Simulation summary

Crystal & Case & Method & Remark & O K-edge absorption onset at a cross section of 0.25 Mb [eV] & E$_{centroid}$ (O K-edge XAS, 528–548 eV) [eV] & Energy of the 1st of 3 peaks in the oxygen K-edge X-ray absorption spectrum [eV] & Photon energy of O K-edge absorption peak 2 of 3 [eV] & O K-edge XANES peak position (peak 3 of 3) [eV] \\
\hline
amorphous 1:3:2 indium-gallium-zinc oxide & O atom (of a hydroxyl; neighbours Ga at 1.87 Å (which has 4 O), In at 2.20 Å (5 O); H at 0.975 Å; 0.97 Å from the defect) at interstitial H (charge +1; as a hydroxyl; nearest metals Ga at 2.4 Å, In at 2.6 Å, Ga at 2.7 Å, Zn at 2.9 Å and Ga at 3.2 Å), 1 eV broadening, energies calibrated against the measured ZnO peak & r²SCAN with half a core hole & such values missed their lab check; a learned potential made the glass & 533.92 & 540.20 & 537.8 & 539.7 & 546.0 \\